Calculated properties

Task: estimate the an optimally tuned hybrid (PBE-based) result for (NH4)2B4O7·H2O [Cc].
Answer: calculated smallest vertical gap minus fundamental gap at the optimally tuned hybrid level 0.00 eV, tuned short-range Hartree–Fock exchange fraction 37.6 % and spread of the Wannier function used for tuning 0.85 Å²

In experiments on TiCaO3 (Pnma), the band gap is 3.5 eV (approximate value).
Task: estimate the r²SCANh result for cubic perovskite TiCaO3.
Answer: calculated electronic band gap 3.18 eV

Q: What does r²SCAN+rVV10 give for NaZrO5As [C2/c]?
A: The atomic volume is 13.3 Å^3/atom.

Task: estimate the r²SCAN+U+rVV10 result for MnKF4 [C2/m].
Answer: density ρ 3.22 g/cm^3